Relaxed structures from a DFT study of these cases:
- a parallel bilayer of GaSe in AbbA BccB stacking; under a vertical pressure of 4 GPa, sites lettered from the bottom, anions in capitals
- a parallel bilayer of GaSe midway between AbbA BccB and AbbA CaaC stacking; under a vertical pressure of 4 GPa, sites lettered from the bottom, anions in capitals
- a parallel bilayer of GaSe in AbbA AbbA stacking; under a vertical pressure of 4 GPa, sites lettered from the bottom, anions in capitals
- a parallel bilayer of GaSe sliding from AbbA BccB to AbbA CaaC stacking; under a vertical pressure of 4 GPa, sites lettered from the bottom, anions in capitals
- a parallel bilayer of GaSe with its upper layer shifted 1/6 of the cell's long diagonal from AbbA AbbA stacking; under a vertical pressure of 4 GPa, sites lettered from the bottom, anions in capitals
- a parallel bilayer of GaSe with its upper layer shifted 5/12 of the cell's long diagonal from AbbA AbbA stacking; under a vertical pressure of 4 GPa, sites lettered from the bottom, anions in capitals

They can include metastable forms, forms that only their symmetry keeps from distorting, and reference structures, such as a clean host or a free molecule. Many lattices were held, and may come from another functional.

A free-standing sheet (4 Ga and 4 Se atoms), relaxed in r2SCAN+rVV10 under a vertical pressure of 4 GPa:
8
Lattice="3.2484 -1.8754 0 3.2484 1.8754 0 0 0 27" pbc="T T F"
Se 0 0 7.112
Ga 2.166 0 8.24
Ga 2.166 0 10.636
Se 0 0 11.772
Se 0 0 15.228
Ga 2.166 0 16.364
Ga 2.166 0 18.76
Se 0 0 19.888

A free-standing sheet (4 Ga and 4 Se atoms), relaxed in r2SCAN+rVV10 with the layers' lateral shift held under a vertical pressure of 4 GPa:
8
Lattice="3.2484 -1.8754 0 3.2484 1.8754 0 0 0 27" pbc="T T F"
Se 0.049 0 7.263
Ga 2.214 0 8.391
Ga 2.124 0 10.785
Se 6.442 0 11.921
Se 1.138 0 15.079
Ga 3.288 0 16.215
Ga 3.201 0 18.609
Se 1.036 0 19.737

A free-standing sheet (4 Ga and 4 Se atoms), relaxed in r2SCAN+rVV10 under a vertical pressure of 4 GPa:
8
Lattice="3.2484 -1.8754 0 3.2484 1.8754 0 0 0 27" pbc="T T F"
Se 0 0 7.421
Ga 2.166 0 8.549
Ga 2.166 0 10.944
Se 0 0 12.08
Se 2.166 0 14.922
Ga 4.331 0 16.055
Ga 4.331 0 18.45
Se 2.166 0 19.578

A free-standing sheet (4 Ga and 4 Se atoms), relaxed in r2SCAN+rVV10 with the layers' lateral shift held under a vertical pressure of 4 GPa:
8
Lattice="3.2484 -1.8754 0 3.2484 1.8754 0 0 0 27" pbc="T T F"
Se 6.478 0 7.393
Ga 2.147 0 8.522
Ga 2.184 0 10.917
Se 0.02 0 12.052
Se 2.691 0 14.949
Ga 4.865 0 16.083
Ga 4.885 0 18.478
Se 2.719 0 19.606

A free-standing sheet (4 Ga and 4 Se atoms), relaxed in r2SCAN+rVV10 with the layers' lateral shift held under a vertical pressure of 4 GPa:
8
Lattice="3.2484 -1.8754 0 3.2484 1.8754 0 0 0 27" pbc="T T F"
Se 6.493 0 7.369
Ga 2.161 0 8.497
Ga 2.172 0 10.893
Se 0.002 0 12.027
Se 3.25 0 14.973
Ga 5.42 0 16.107
Ga 5.41 0 18.503
Se 3.244 0 19.631

A free-standing sheet (4 Ga and 4 Se atoms), relaxed in rev-vdW-DF2 under a vertical pressure of 4 GPa:
8
Lattice="3.2759 -1.8914 0 3.2759 1.8914 0 0 0 27" pbc="T T F"
Se 0 0 7.094
Ga 2.184 0 8.238
Ga 2.184 0 10.647
Se 0 0 11.803
Se 0 0 15.197
Ga 2.184 0 16.353
Ga 2.184 0 18.762
Se 0 0 19.906

A free-standing sheet (4 Ga and 4 Se atoms), relaxed in rev-vdW-DF2 with the layers' lateral shift held under a vertical pressure of 4 GPa:
8
Lattice="3.2759 -1.8914 0 3.2759 1.8914 0 0 0 27" pbc="T T F"
Se 0.059 0 7.251
Ga 2.244 0 8.395
Ga 2.132 0 10.803
Se 6.485 0 11.959
Se 1.153 0 15.042
Ga 3.319 0 16.197
Ga 3.224 0 18.605
Se 1.04 0 19.749

A free-standing sheet (4 Ga and 4 Se atoms), relaxed in rev-vdW-DF2 under a vertical pressure of 4 GPa:
8
Lattice="3.2759 -1.8914 0 3.2759 1.8914 0 0 0 27" pbc="T T F"
Se 0 0 7.418
Ga 2.184 0 8.561
Ga 2.184 0 10.971
Se 0 0 12.127
Se 2.184 0 14.877
Ga 4.368 0 16.028
Ga 4.368 0 18.437
Se 2.184 0 19.581

A free-standing sheet (4 Ga and 4 Se atoms), relaxed in rev-vdW-DF2 with the layers' lateral shift held under a vertical pressure of 4 GPa:
8
Lattice="3.2759 -1.8914 0 3.2759 1.8914 0 0 0 27" pbc="T T F"
Se 6.527 0 7.389
Ga 2.159 0 8.532
Ga 2.208 0 10.941
Se 0.026 0 12.097
Se 2.71 0 14.905
Ga 4.903 0 16.058
Ga 4.929 0 18.467
Se 2.746 0 19.611

A free-standing sheet (4 Ga and 4 Se atoms), relaxed in rev-vdW-DF2 with the layers' lateral shift held under a vertical pressure of 4 GPa:
8
Lattice="3.2759 -1.8914 0 3.2759 1.8914 0 0 0 27" pbc="T T F"
Se 6.545 0 7.362
Ga 2.177 0 8.506
Ga 2.194 0 10.915
Se 0.004 0 12.069
Se 3.28 0 14.931
Ga 5.47 0 16.085
Ga 5.453 0 18.494
Se 3.269 0 19.638

A free-standing sheet (4 Ga and 4 Se atoms), relaxed in optB86b-vdW under a vertical pressure of 4 GPa:
8
Lattice="3.2677 -1.8866 0 3.2677 1.8866 0 0 0 27" pbc="T T F"
Se 0 0 7.092
Ga 2.178 0 8.239
Ga 2.178 0 10.645
Se 0 0 11.803
Se 0 0 15.197
Ga 2.178 0 16.355
Ga 2.178 0 18.761
Se 0 0 19.908

A free-standing sheet (4 Ga and 4 Se atoms), relaxed in optB86b-vdW with the layers' lateral shift held under a vertical pressure of 4 GPa:
8
Lattice="3.2677 -1.8866 0 3.2677 1.8866 0 0 0 27" pbc="T T F"
Se 0.06 0 7.249
Ga 2.239 0 8.396
Ga 2.125 0 10.8
Se 6.467 0 11.959
Se 1.151 0 15.042
Ga 3.312 0 16.199
Ga 3.215 0 18.604
Se 1.036 0 19.751

A free-standing sheet (4 Ga and 4 Se atoms), relaxed in optB86b-vdW under a vertical pressure of 4 GPa:
8
Lattice="3.2677 -1.8866 0 3.2677 1.8866 0 0 0 27" pbc="T T F"
Se 0 0 7.413
Ga 2.178 0 8.56
Ga 2.178 0 10.966
Se 0 0 12.124
Se 2.178 0 14.879
Ga 4.357 0 16.033
Ga 4.357 0 18.438
Se 2.178 0 19.585

A free-standing sheet (4 Ga and 4 Se atoms), relaxed in optB86b-vdW with the layers' lateral shift held under a vertical pressure of 4 GPa:
8
Lattice="3.2677 -1.8866 0 3.2677 1.8866 0 0 0 27" pbc="T T F"
Se 6.511 0 7.386
Ga 2.153 0 8.533
Ga 2.203 0 10.938
Se 0.026 0 12.096
Se 2.703 0 14.906
Ga 4.891 0 16.061
Ga 4.917 0 18.466
Se 2.739 0 19.613

A free-standing sheet (4 Ga and 4 Se atoms), relaxed in optB86b-vdW with the layers' lateral shift held under a vertical pressure of 4 GPa:
8
Lattice="3.2677 -1.8866 0 3.2677 1.8866 0 0 0 27" pbc="T T F"
Se 6.529 0 7.358
Ga 2.171 0 8.505
Ga 2.188 0 10.911
Se 0.004 0 12.068
Se 3.272 0 14.932
Ga 5.456 0 16.089
Ga 5.439 0 18.495
Se 3.261 0 19.642

A free-standing sheet (4 Ga and 4 Se atoms), relaxed in LDA under a vertical pressure of 4 GPa:
8
Lattice="3.2099 -1.8532 0 3.2099 1.8532 0 0 0 27" pbc="T T F"
Se 0 0 7.179
Ga 2.14 0 8.312
Ga 2.14 0 10.681
Se 0 0 11.826
Se 0 0 15.174
Ga 2.14 0 16.319
Ga 2.14 0 18.688
Se 0 0 19.821

A free-standing sheet (4 Ga and 4 Se atoms), relaxed in LDA with the layers' lateral shift held under a vertical pressure of 4 GPa:
8
Lattice="3.2099 -1.8532 0 3.2099 1.8532 0 0 0 27" pbc="T T F"
Se 0.054 0 7.337
Ga 2.195 0 8.47
Ga 2.092 0 10.837
Se 6.359 0 11.982
Se 1.124 0 15.018
Ga 3.249 0 16.162
Ga 3.163 0 18.53
Se 1.023 0 19.663

A free-standing sheet (4 Ga and 4 Se atoms), relaxed in LDA under a vertical pressure of 4 GPa:
8
Lattice="3.2099 -1.8532 0 3.2099 1.8532 0 0 0 27" pbc="T T F"
Se 0 0 7.515
Ga 2.14 0 8.648
Ga 2.14 0 11.017
Se 0 0 12.163
Se 2.14 0 14.841
Ga 4.28 0 15.982
Ga 4.28 0 18.351
Se 2.14 0 19.484

A free-standing sheet (4 Ga and 4 Se atoms), relaxed in LDA with the layers' lateral shift held under a vertical pressure of 4 GPa:
8
Lattice="3.2099 -1.8532 0 3.2099 1.8532 0 0 0 27" pbc="T T F"
Se 6.395 0 7.485
Ga 2.115 0 8.618
Ga 2.164 0 10.986
Se 0.025 0 12.132
Se 2.656 0 14.87
Ga 4.805 0 16.013
Ga 4.829 0 18.381
Se 2.689 0 19.515

A free-standing sheet (4 Ga and 4 Se atoms), relaxed in LDA with the layers' lateral shift held under a vertical pressure of 4 GPa:
8
Lattice="3.2099 -1.8532 0 3.2099 1.8532 0 0 0 27" pbc="T T F"
Se 6.413 0 7.456
Ga 2.133 0 8.589
Ga 2.149 0 10.957
Se 0.004 0 12.102
Se 3.214 0 14.898
Ga 5.359 0 16.043
Ga 5.343 0 18.411
Se 3.204 0 19.544

A free-standing sheet (4 Ga and 4 Se atoms), relaxed in r2SCAN+rVV10 with the layers' lateral shift held under a vertical pressure of 4 GPa:
8
Lattice="3.2484 -1.8754 0 3.2484 1.8754 0 0 0 27" pbc="T T F"
Se 3.244 1.834 7.33
Ga 2.161 -0.04 8.458
Ga 2.172 0.035 10.854
Se 3.251 -1.829 11.989
Se 3.251 0.422 15.011
Ga 5.42 0.434 16.146
Ga 5.409 0.509 18.542
Se 3.244 0.511 19.67
